- monoclinic HfO$_{2}$ in P2$_{1}$/c, oxygen-site vacancy (V$_{O}$), at the O site with 4 Hf neighbors (average distance 2.20 Å), spin moment 1 μB in the -1 charge state and 2 μB in the -2 charge state: HISS + one-dimensional multiphonon theory with HSE06 coupling (remark: the spin is unsure; such values missed their lab check badly, and real capture can be far faster) electron capture cross-section σ$_{n}$ at 300 K via direct multiphonon emission, defect charge q = -1 before capture 1.2e-17 cm²